With HSE, we obtain for the (110) surface plane of tetragonal RuIr2NiAl4 in P4mm, No. 99 (6.3 Å thick film) a work function Φ of 4.92 eV.

With HSE, we obtain for a sheet of RuTlOCl4 in C2/m (2 layers) (remark: doubtful) a work function Φ of 7.11 eV.

With r²SCAN, we obtain for the (010) surface plane of orthorhombic Ti5Nb in Amm2, No. 38 (4.9 Å thick film) a work function Φ of 3.41 eV.

With GGA-PBEsol, we obtain for the (100) surface plane of tetragonal Pt4ZnAl3 in I4/mmm, No. 139 (8.0 Å thick film) a work function Φ of 4.81 eV.

With r²SCAN, we obtain for the (100) surface of YPdAs in Pnma (13.9 Å film) a work function Φ of 2.52 eV.

With HISS, we obtain for the (11-20) surface plane of trigonal PdCo2NiGe2 in P3m1, No. 156 (8.0 Å thick film) (remark: doubtful) a work function Φ of 4.84 eV.

With r²SCAN, we obtain for the (11-20) surface plane of rhombohedral AgCu in R-3m, No. 166 (8.3 Å thick film) a work function Φ of 4.24 eV.

Calculations on the (110) surface plane of tetragonal Ru4FeGa5 in P4/mmm, No. 123 (8.4 Å thick film) with HSE03 (remark: doubtful) yield a work function Φ of 4.74 eV.

With GGA-PBEsol, we obtain for a (110)-oriented film of CrZn4 (thickness ≈ 13 Å, indexed as {210} in the underlying cubic cell) a work function Φ of 4.14 eV.

Calculations on the (10-11) surface plane of rhombohedral Sc2C in R-3m, No. 166 (14.1 Å thick film) with GGA-PBEsol yield a work function Φ of 2.81 eV.

Calculations on the (110) surface of B2 ZrCo in Pm-3m (6.7 Å film) with r²SCAN (remark: not the ground state) yield a work function Φ of 3.94 eV.

With HSE12, we obtain for the (110) surface of Sr4GaBi in C2/c (15.1 Å film) (remark: doubtful: a label or description may not fit the structure that was computed) a work function Φ of 2.44 eV.